[r²SCAN+rVV10 + spin-orbit coupling] adatom of O on free-standing pentagonal monolayer PdSe2 (remark: such values missed their lab check): acceptor level (-/0) above Ev = 2.01 eV, acceptor level (-/0) below Ec = -0.40 eV, charge-state transition energy E(0/-1) on the absolute vacuum scale = -3.60 eV
[optB88-vdW//rev-vdW-DF2] dissociation of adsorbed Ti(NH)Cl4 into adsorbed Ti(NH)Cl3 and Cl on the N/Ti-terminated TiN(100) surface (remark: this method puts whole depositions too far uphill): energy of reaction with all species adsorbed separately = -0.75 eV
[r2SCAN] AlHf (Cmcm, #63), aluminum vacancy (VAl): ΔV_rel, 96-site supercell = -3.9 Å^3
[HSE06//r²SCAN+rVV10] initially clean InP(110) after adsorption of 2.7 H atoms per nm², removal of one surface atom as InH(g), simulation cell with a 1.47 nm² cross-section parallel to the surface (remark: not checked against measurements; an upper bound): energy of removal at the most favourable site found, using surface ligands where any are needed = 3.72 eV